| compound | symmetry | case | method | result |
|---|---|---|---|---|
| CoPtO4 | I41md | spins alternating (001) planes | DFT (PBEsol) | density of states N(E) averaged over approximately E_F ± 0.4 eV 0.761 states/eV per atom; largest atomic spin magnetic moment 0.000 μ_B; total energy with respect to the ferromagnetically initialised solution 40.36 meV per Co atom |
| Au6Ta7 | R-3m | - | DFT (LDA) | density of states N(E) averaged over approximately E_F ± 0.4 eV 0.821 states/eV per atom |
| InFe7CN | P4/nmm | - | hybrid DFT (HSE06) | density of states N(E) averaged over approximately E_F ± 0.4 eV 0.270 states/eV per atom; spin polarization near E_F -57.50 %; largest atomic spin magnetic moment 3.253 μ_B |
| MoGe2 | Pnma | - | DFT (r2SCAN) | density of states N(E) averaged over approximately E_F ± 0.4 eV 0.139 states/eV per atom; Voigt–Reuss–Hill shear modulus 125.0 GPa; Young's modulus (Voigt–Reuss–Hill average) 302.0 GPa; ν (Hill average) 0.208; longitudinal sound speed in the polycrystalline material 6.313 km s⁻¹; transverse sound velocity v_t of the polycrystalline aggregate 3.835 km s⁻¹ |
| Si3C2Sn | P3m1 | +1.5% (0001) biaxial strain | DFT (r2SCAN) | density of states N(E) averaged over approximately E_F ± 0.4 eV 0.096 states/eV per atom; E(ε) − E(0) 6.227 meV per atom; half-trace of the in-plane stress tensor (compression negative) 4.188 GPa |
| InCuO | P21/m | - | WC | density of states N(E) averaged over approximately E_F ± 0.4 eV 0.170 states/eV per atom |
| Pd4TiHf | P4_2/mmc | - | OFR2 | density of states N(E) averaged over approximately E_F ± 0.4 eV 0.585 states/eV per atom |
| Pt3Zr2S5Se5 | P3m1 | - | rev-vdW-DF2 | density of states N(E) averaged over approximately E_F ± 0.4 eV 0.224 states/eV per atom |